Calculations on a top Ti atom (originally bonded to 5 O) carrying 2 OCH3 (the surface has 2 H on its O atoms) on clean (110) facet of rutile-structured TiO2 (lateral cell area of 1.15 nm²) with r2SCAN+rVV10 (remark: a state may be metastable; sensitive to the slab's thickness) yield a Bader charge of the Ti atom of 2.32 e, a total ligand charge by Bader partitioning of -1.07 e, an outward movement of the Ti atom of 0.43 Å, a shortest Ti–surface bond length of 1.86 Å and a residual coordination number of the Ti atom to the surface of 4.

Calculations on L10 HgPt (after r2SCAN structural relaxation) with r2SCAN+SOC + Boltzmann transport with a constant relaxation time (remark: the same calculation in r2SCAN missed its lab check on Hall coefficients for a constant mean free path; the mean Hall coefficient's sign depends on the scattering that is assumed) yield an ordinary RH at 295 K (H ∥ a, low-field limit, negative if electron-like) of -0.140 ×10⁻¹⁰ m³/C, an ordinary part of the weak-field Hall coefficient at 295 K for H//c (RH < 0 if electron-like) of 1.42 ×10⁻¹⁰ m³/C and a directional mean of the ordinary Hall coefficient for ωcτ ≪ 1 at 295 K (RH < 0 for electrons) of 0.381 ×10⁻¹⁰ m³/C.

With r2SCAN on HSE06 geometries, we obtain for In substituting for Hf neighboring the O vacancy in baddeleyite-type hafnium dioxide (q = +2, S = 1/2, 3-fold coordinated O site with a mean Hf–O distance of 2.08 Å, approximate C1 symmetry) a total spin population on the Hf atoms of -0.03 electrons, a total spin population on the In atoms of -0.01 electrons and a total spin population on the O atoms of 1.04 electrons.

With DFT (LDA), we obtain for zb-Al0.75Sc0.25N:La with La on 8.33% of cation sites (fully relaxed Al32Sc12La4N48 supercell, one special quasi-random structure) (remark: not checked against measurements) a ΔE relative to wurtzite of 101.0 meV per formula unit.